Simulation summary

* tantalum nitride (No. 189), Cl at a vacancy trap on the N sublattice, Cl adjacent to 5 Ta and 4 N: DFT-r2SCAN nearest Cl–Ta separation 2.23 Å, nearest Cl–N separation 2.78 Å, distance from Cl to the nearest ideal N lattice site (vacant) 0.13 Å